ordered Cd0.25Zn0.75Se [P-4m2], antimony at the selenium position (next to 4 Zn), 1 out of 16
functional: DFT-PBEsol
remark: doubtful: the k-mesh, or the interpolation on it, may be too coarse
net spin magnetic moment per cell: 0.333 μ_B
highest spin magnetic moment among all atomic sites: 0.077 μ_B

B2 cobalt monosilicide, niobium at the cobalt position, 12.5% Nb substitution
functional: HSE03
remark: doubtful
net spin magnetic moment per cell: 5.182 μ_B
highest spin magnetic moment among all atomic sites: 1.160 μ_B

Sc4C3 [I-43d], Mn substituting for Sc, 1 in 16
functional: DFT (LDA)
net spin magnetic moment per cell: 4 μ_B
highest spin magnetic moment among all atomic sites: 3.165 μ_B

t-hafnium dioxide, iron at the hafnium position, 12.5% Fe substitution
functional: r²SCAN+rVV10
net spin magnetic moment per cell: 4 μ_B
highest spin magnetic moment among all atomic sites: 3.327 μ_B

rhombohedral Ba2BiTaO6, lithium at the tantalum position, 1 out of 4
functional: r²SCAN+rVV10
remark: doubtful: the moment doesn't fit the electron count, so bands are partly filled on this k-mesh
net spin magnetic moment per cell: 1.482 μ_B
highest spin magnetic moment among all atomic sites: 0.150 μ_B

ordered MgGa0.5Al1.5O4 [R3m], nitrogen at the oxygen position (next to 3 Al and 1 Mg), 1 out of 32
functional: DFT (LDA)
net spin magnetic moment per cell: 1 μ_B
highest spin magnetic moment among all atomic sites: 0.716 μ_B

K2H2MnOF5 [P2_1/m], nitrogen at the oxygen position, 1 out of 4
functional: DFT-PBEsol
remark: not the ground state; doubtful: the moment doesn't fit the electron count, so bands are partly filled on this k-mesh
net spin magnetic moment per cell: 15.88 μ_B
highest spin magnetic moment among all atomic sites: 3.235 μ_B

zinc silicate-V [Imma], cobalt at the zinc position (site 2 of 3), 1 out of 8
functional: DFT-r2SCAN
net spin magnetic moment per cell: 3.001 μ_B
highest spin magnetic moment among all atomic sites: 2.690 μ_B

lithium peroxide [C2/m], magnesium at the lithium position, 1 out of 24
functional: DFT-PBEsol
net spin magnetic moment per cell: 1 μ_B
highest spin magnetic moment among all atomic sites: 0.426 μ_B

YAgTe2O8 [I-4], V substituting for Te (site 1 of 2), 1 in 8
functional: r²SCAN+D3(BJ)-ATM
remark: doubtful
net spin magnetic moment per cell: 0.221 μ_B
highest spin magnetic moment among all atomic sites: 0.171 μ_B

ordered Mg0.25Cd0.5Zn0.25O [Cm], neutral zinc monovacancy (site 1 of 2), 32-site supercell
functional: DFT-r2SCAN
net spin magnetic moment per cell: 1.999 μ_B
highest spin magnetic moment among all atomic sites: 0.623 μ_B

AgAuAl2O4 [P-6m2], neutral silver on the aluminum site, 32-site supercell
functional: SCAN
remark: doubtful: the moment doesn't fit the electron count, so bands are partly filled on this k-mesh
net spin magnetic moment per cell: 1.748 μ_B
highest spin magnetic moment among all atomic sites: 0.637 μ_B

Ba2MgF6 [P-3m1], oxygen at the fluorine position, 1 out of 18
functional: DFT-r2SCAN
net spin magnetic moment per cell: 1 μ_B
highest spin magnetic moment among all atomic sites: 0.851 μ_B

Al6PAs3Sb2 [P3m1], neutral aluminum monovacancy (site 5 of 6), 48-site supercell
functional: DFT-r2SCAN
remark: doubtful
net spin magnetic moment per cell: 0.333 μ_B
highest spin magnetic moment among all atomic sites: 0.072 μ_B

ordered Sr0.5Ca0.5O [P4/mmm], phosphorus at the oxygen position (next to 2 Ca and 4 Sr), 1 out of 16
functional: LMBJ
net spin magnetic moment per cell: 1 μ_B
highest spin magnetic moment among all atomic sites: 0.426 μ_B

Li2ZnSnS4 [Pc], Pb substituting for Li (site 1 of 2), 1 in 8
functional: r²SCAN+rVV10
net spin magnetic moment per cell: 1 μ_B
highest spin magnetic moment among all atomic sites: 0.180 μ_B

K2TiWN4 [I-4], neutral potassium monovacancy (site 1 of 2), 40-site supercell
functional: DFT-HSE06
remark: doubtful
net spin magnetic moment per cell: 0.500 μ_B
highest spin magnetic moment among all atomic sites: 0.036 μ_B

Ba2Mn2As2O [C2/m], F substituting for O, 1 in 4
functional: DFT-HSE06
remark: doubtful
net spin magnetic moment per cell: 0.001 μ_B
highest spin magnetic moment among all atomic sites: 4.297 μ_B

RbLi2BiCl6 [R-3], silicon at the bismuth position, 1 out of 4
functional: DFT-PBEsol
net spin magnetic moment per cell: 1 μ_B
highest spin magnetic moment among all atomic sites: 0.344 μ_B

K2ZnTe2 [C2/c], neutral zinc monovacancy, 30-site supercell
functional: vdW-DF-C09
remark: doubtful: the moment doesn't fit the electron count, so bands are partly filled on this k-mesh
net spin magnetic moment per cell: 1.862 μ_B
highest spin magnetic moment among all atomic sites: 0.416 μ_B

CaLu2O4 [Fd-3m], neutral calcium on the lutetium site, 28-site supercell
functional: HLE17
net spin magnetic moment per cell: 1 μ_B
highest spin magnetic moment among all atomic sites: 0.117 μ_B

cadmium cyanamide [R-3m], vanadium at the cadmium position, 6.25% V substitution
functional: vdW-DF-cx
net spin magnetic moment per cell: 3 μ_B
highest spin magnetic moment among all atomic sites: 2.613 μ_B

Pb3TiSn2O9 [P3m1], neutral tin monovacancy (site 1 of 2), 30-site supercell
functional: DFT-r2SCAN
remark: doubtful: the moment doesn't fit the electron count, so bands are partly filled on this k-mesh
net spin magnetic moment per cell: 2.559 μ_B
highest spin magnetic moment among all atomic sites: 0.717 μ_B

FeIrO4 [I4_1md], neutral iridium monovacancy, 24-site supercell
functional: HSE12
remark: doubtful: a label or description may not fit the structure that was computed
net spin magnetic moment per cell: 1 μ_B
highest spin magnetic moment among all atomic sites: 3.133 μ_B